Calculated properties

According to r²SCAN, a (11$\bar{2}$0)-oriented γ-manganous sulfide surface [P6$_{3}$mc] (outermost layer MnS, subsurface MnS) has an outward displacement of the outermost Mn atoms relative to the slab centre of -0.47 angstrom and an outward displacement of the outermost S atoms relative to the slab centre of 0.11 angstrom. At the r²SCAN level, the (101) surface of MnFe4B2P [I4/mcm] (ending in half a plane of P over Fe) shows an outward displacement of the outermost P atoms relative to the slab centre of 0.01 angstrom. According to r²SCAN, a (101)-oriented SrAu$_{2}$ surface [Imma] (outermost layer 2 Au, subsurface Sr) has an outward displacement of the outermost Au atoms relative to the slab centre of -0.06 angstrom. According to r²SCAN+rVV10, a (100)-oriented PbVO$_{3}$Cl surface [Pnma] (outermost layer Pb, subsurface O) has an outward displacement of the outermost Pb atoms relative to the slab centre of -0.18 angstrom. At the r²SCAN level, a (310)-oriented Bi$_{2}$W$_{2}$O$_{9}$ surface [Pbcn] (outermost layer O (out of 3 O), subsurface O, W, Bi, O, 2 O, 2 O (out of 3 O) and O) shows an outward displacement of the outermost O atoms relative to the slab centre of -0.03 angstrom. According to r²SCAN, a (001)-oriented AgCd$_{2}$AlS$_{4}$ surface [I$\bar{4}$2m] (outermost layer half a plane of Cd, subsurface 2 S) has an outward displacement of the outermost Cd atoms relative to the slab centre of -1.25 angstrom. At the r²SCAN level, a (101)-oriented Hf$_{2}$N$_{2}$S surface [Immm] (outermost layer Hf, subsurface N) shows an outward displacement of the outermost Hf atoms relative to the slab centre of -0.22 angstrom. According to r²SCAN, a (111)-oriented PdAl$_{2}$ surface [Fm$\bar{3}$m] (outermost layer Al, subsurface Pd) has an outward displacement of the outermost Al atoms relative to the slab centre of -0.34 angstrom. According to r²SCAN, a (111)-oriented B2 rhodium aluminide surface [Pm$\bar{3}$m] (outermost layer half a plane of Rh, subsurface Al) has an outward displacement of the outermost Rh atoms relative to the slab centre of -0.23 angstrom. At the r²SCAN level, a (011)-oriented SrGeOSe$_{2}$ surface [P2$_{1}$2$_{1}$2$_{1}$] (outermost layer Sr, subsurface Se) shows an outward displacement of the outermost Sr atoms relative to the slab centre of -0.30 angstrom. At the r²SCAN level, the (01-12) surface of Ru2Pt3 [R-3m] (ending in Ru over Pt) shows an outward displacement of the outermost Ru atoms relative to the slab centre of -0.24 angstrom. According to r²SCAN, a (100)-oriented ScRuPdGa surface [F$\bar{4}$3m] (outermost layer half a plane of RuPd, subsurface ScGa) has an outward displacement of the outermost Ru atoms relative to the slab centre of -0.28 angstrom and an outward displacement of the outermost Pd atoms relative to the slab centre of -0.23 angstrom. According to r²SCAN, a (001)-oriented Ba$_{8}$IrPt$_{2}$Au surface [Cmmm] (outermost layer half a plane of Ba$_{2}$Au, subsurface Pt) has an outward displacement of the outermost Au atoms relative to the slab centre of -0.15 angstrom and an outward displacement of the outermost Ba atoms relative to the slab centre of -0.28 angstrom. At the r²SCAN+rVV10 level, a (11$\bar{2}$0)-oriented ordered CdSe$_{0.2}$S$_{0.8}$ surface [R3m] (outermost layer Cd$_{5}$SeS$_{4}$, subsurface Cd$_{5}$SeS$_{4}$) shows an outward displacement of the outermost Se atoms relative to the slab centre of 0.44 angstrom and an outward displacement of the outermost S atoms relative to the slab centre of 0.10 angstrom. At the r²SCAN level, a (001)-oriented FeCoP surface [Pnma] (outermost layer Fe, subsurface P) shows an outward displacement of the outermost Fe atoms relative to the slab centre of -0.06 angstrom. At the r²SCAN level, the (11-2) surface of Y6P2Se3S [C2/m] (ending in Y6P2Se3S over Y6P2Se3S) shows an outward displacement of the outermost Se atoms relative to the slab centre of 0.15 angstrom, an outward displacement of the outermost P atoms relative to the slab centre of 0.10 angstrom and an outward displacement of the outermost S atoms relative to the slab centre of 0.04 angstrom. According to r²SCAN+rVV10, the (001) surface of BaV2F12 [C2] (ending in F over F and F) has an outward displacement of the outermost F atoms relative to the slab centre of 0.00 angstrom. At the r²SCAN+rVV10 level, a (001)-oriented AgBSe$_{2}$ surface [P$\bar{1}$] (outermost layer Se, subsurface Se and B) shows an outward displacement of the outermost Se atoms relative to the slab centre of 0.03 angstrom. According to r²SCAN, a (100)-oriented n = 3 Ruddlesden-Popper Ca$_{4}$Ti$_{3}$O$_{10}$ surface (outermost layer 3 O, subsurface 2 O) has an outward displacement of the outermost O atoms relative to the slab centre of -0.20 angstrom. According to r²SCAN, a (21$\bar{3}$4)-oriented In$_{6}$IrO$_{12}$ surface [R$\bar{3}$] (outermost layer O, subsurface In$_{6}$IrO$_{10}$) has an outward displacement of the outermost O atoms relative to the slab centre of -0.22 angstrom. According to r²SCAN, a (11$\bar{2}$0)-oriented rhombohedral perovskite LaCuO$_{3}$ surface (outermost layer 2 O, subsurface O) has an outward displacement of the outermost O atoms relative to the slab centre of -0.24 angstrom. At the r²SCAN level, a (010)-oriented La$_{2}$SnO$_{2}$S$_{3}$ surface [Pnma] (outermost layer half a plane of SnS, subsurface S) shows an outward displacement of the outermost Sn atoms relative to the slab centre of -0.16 angstrom and an outward displacement of the outermost S atoms relative to the slab centre of -1.38 angstrom. According to r²SCAN, the (103) surface of TbMnSi [P4/nmm] (ending in Si over Tb, Mn and Si) has an outward displacement of the outermost Si atoms relative to the slab centre of -0.21 angstrom. According to r²SCAN+rVV10, a (001)-oriented Sc$_{4}$GeTe$_{4}$ surface [C2/m] (outermost layer Te, subsurface Sc) has an outward displacement of the outermost Te atoms relative to the slab centre of 0.05 angstrom. According to r²SCAN, the (021) surface of KErW2O8 [C2/c] (ending in O (out of 3 O) over O, K, 2 O (out of 3 O) and W2O) has an outward displacement of the outermost O atoms relative to the slab centre of 0.08 angstrom. According to r²SCAN, a (100)-oriented tribarium silicate surface [I4/mcm] (outermost layer Ba, subsurface 2 O) has an outward displacement of the outermost Ba atoms relative to the slab centre of -0.17 angstrom. At the r²SCAN level, a (11$\bar{2}$0)-oriented ZnAlAsSe surface [R3m] (outermost layer ZnAlAsSe, subsurface ZnAlAsSe) shows an outward displacement of the outermost Zn atoms relative to the slab centre of -0.47 angstrom, an outward displacement of the outermost Al atoms relative to the slab centre of -0.50 angstrom, an outward displacement of the outermost As atoms relative to the slab centre of 0.25 angstrom and an outward displacement of the outermost Se atoms relative to the slab centre of 0.11 angstrom. According to r²SCAN, a (001)-oriented Sc$_{2}$Mg$_{2}$AgAu$_{2}$Zn surface [P$\bar{4}$m2] (outermost layer half a plane of AgAu, subsurface ScMg) has an outward displacement of the outermost Ag atoms relative to the slab centre of 0.05 angstrom and an outward displacement of the outermost Au atoms relative to the slab centre of -0.18 angstrom. According to r²SCAN+rVV10, a (001)-oriented ordered Hg$_{0.25}$Cd$_{0.75}$Te surface [P$\bar{4}$m2] (outermost layer half a plane of Hg, subsurface Te) has an outward displacement of the outermost Hg atoms relative to the slab centre of -1.43 angstrom. At the r²SCAN level, the (103) surface of ErRh2Si2 [I4/mmm] (ending in Rh over Si) shows an outward displacement of the outermost Rh atoms relative to the slab centre of -0.21 angstrom. According to r²SCAN+U, a (011)-oriented BaNd$_{2}$NiO$_{5}$ surface [Immm] (outermost layer half a plane of Ba, subsurface O) has an outward displacement of the outermost Ba atoms relative to the slab centre of -0.34 angstrom. According to r²SCAN, the (10-1) surface of SrTaF7 [P21/m] (ending in F over 2 F, F, Ta, Sr and 2 F) has an outward displacement of the outermost F atoms relative to the slab centre of -0.01 angstrom.